First-principles data

crystal, case, theory, remark, "TS energy shift, covered minus clean surface, gas-referenced [eV]"
SiH(CH₃)₃* dissociation to Si(CH₃)₃* + H* on O/Mo(110) with 10.7 O atoms/nm², simulation cell of 1.12 nm² in the surface plane, optB88-vdW//rev-vdW-DF2, "the same calculation in rev-vdW-DF2 missed its lab check on clean surfaces' barriers; the layer has a lower arrangement that the search missed; the barrier may be too high, as the path starts above the reactants' lowest state; the saddle has no imaginary mode on a rigid slab; the clean surface's value is doubtful; it binds differently on the clean surface", -0.07
reaction Ru(C6H6)(tmm)* → Ru(tmm)* + C6H6* on Ru(0001) precovered with 10.1 H per nm², "1.59 nm² cell, tmm: trimethylenemethane", rev-vdW-DF2, this method missed its lab check on clean surfaces' barriers; the search may have missed a lower arrangement of the layer; the clean surface's value is doubtful; DFT didn't follow the whole path, 0.09
reaction Ir(EtCp)(cod)* → Ir(cod)* + (EtCp)* on Ir(211) precovered with 7.7 NH per nm², "1.82 nm² cell, cod: 1,5-cyclooctadiene", r2SCAN+rVV10//rev-vdW-DF2, the same calculation in rev-vdW-DF2 missed its lab check on clean surfaces' barriers; the saddle has no imaginary mode on a rigid slab; the clean surface was searched harder than the layer; DFT didn't follow the whole path; it binds differently on the clean surface, 4.42
dissociation of adsorbed Rh(hfac)(CO)₂ into adsorbed Rh(CF₃C(O)CC(CF₃)O)(CO)₂ and adsorbed H on Rh(211) carrying 4.5 preadsorbed Si atoms per nm², "1.78 nm² cell, hfac: hexafluoroacetylacetonate", rev-vdW-DF2, this method missed its lab check on clean surfaces' barriers; it binds differently on the clean surface, 0.07